r2SCAN run on YZn6Sb [P4/mmm], on the lattice of YPd6Sb finished: mean NN distance = 2.822 angstrom, average distance from the Zn site to its 12 nearest neighbors = 2.867 angstrom
r2SCAN run on orthorhombic Ca2RuIrGaSi [Pmm2], +4.5% shear, axes [010] and [100] finished: mean NN distance = 2.621 angstrom, minimum first-shell coordination distance d_min of Ca = 2.987 angstrom, distance from calcium to the furthest atom in its first coordination sphere = 3.536 angstrom
r2SCAN+D3(BJ) run on monoclinic Mo2SeTe3 [Pm], +3% [100] uniaxial strain, lateral dimensions fixed finished: mean NN distance = 2.647 angstrom, minimum first-shell coordination distance d_min of Se = 2.501 angstrom, distance from selenium to the furthest atom in its first coordination sphere = 2.532 angstrom
PBEsol run on PbAs2O6 [P-31m], on the lattice of CdAs2O6 finished: mean NN distance = 1.889 angstrom, average distance from the Pb site to its 6 nearest neighbors = 2.379 angstrom
r2SCAN run on orthorhombic HfRhNiCu [Pmmm], under biaxial strain of +1.6% in the (001) plane, other dimensions fixed finished: mean NN distance = 2.690 angstrom, minimum first-shell coordination distance d_min of Cu = 2.690 angstrom, distance from copper to the furthest atom in its first coordination sphere = 2.793 angstrom
r2SCAN run on trigonal RbGeAs [P3m1], in the KGeAs lattice finished: mean NN distance = 2.805 angstrom, average distance from the Rb site to its 6 nearest neighbors = 3.385 angstrom
r2SCAN run on tetragonal Ba2Sb [I4/mmm], -1.5% [110] uniaxial strain, lateral dimensions fixed finished: mean NN distance = 3.571 angstrom, minimum first-shell coordination distance d_min of Ba = 3.536 angstrom, distance from barium to the furthest atom in its first coordination sphere = 3.812 angstrom
r2SCAN+D3(BJ) run on rhombohedral La2SeF2Cl2 [R-3m], +2.4% [1-100] uniaxial strain, lateral dimensions fixed finished: mean NN distance = 2.697 angstrom, minimum first-shell coordination distance d_min of La = 2.437 angstrom, distance from lanthanum to the furthest atom in its first coordination sphere = 2.478 angstrom